DFT results

formula & space group & case & method & ionization energy (IE) calculated with a semilocal XC functional [eV] & electron affinity E_ea calculated with a semilocal XC functional [eV] \\
\hline
monoclinic lanthanum tantalate & #13 & (010) facet, against: GaN & r²SCAN & 7.12 & 2.66 \\